crystal & system & functional & remark & result \\
\hline
non-crystalline SnO2 & reaction Sn-O + CH3OH → Sn-OCH3 + H-O of one molecule with one Sn-O bond, transition state for one 1.92 Å Sn–O bond chosen for a low TS energy, attacked Sn bonded to 6 O, leaving O bonded to 2 Sn with a bond angle of 140° & r2SCAN+rVV10 & a learned potential made the glass; other bonds change too; the attacked bond doesn't fully break & distance from the attacked Sn to the leaving O 2.05 Å; distance from the attacked Sn to the molecule's O 2.41 Å; distance from the molecule's O to the transferred H 1.46 Å; distance from the leaving O to the transferred H 1.05 Å \\
Te_Se–V_Se complex with the vacancy across the layer in free-standing monolayer 2H-WSe2 & - & rev-vdW-DF2 & such values missed their lab check & transition level above valence band (0/-1) 1.49 eV; transition level below conduction band (0/-1) 0.11 eV; transition level relative to the vacuum level (0/-1) -3.82 eV \\